Calculated properties

compound, space group, case, functional, result
Ti2NBr, "P-6m2, no. 187", +2% (0001) biaxial strain, r²SCAN, DOS within ~0.2 eV of EF 0.491 states/eV per atom; mean Fermi speed 3.093 10⁵ m/s
HfSnSe4, P4/mmm, at 4 GPa, r²SCAN, DOS within ~0.2 eV of EF 0.496 states/eV per atom
C15 HfV2, Fd-3m, -, WC, DOS within ~0.2 eV of EF 2.139 states/eV per atom
NbS2, -, 2D form, PBE+SOC, DOS within ~0.2 eV of EF 0.846 states/eV per atom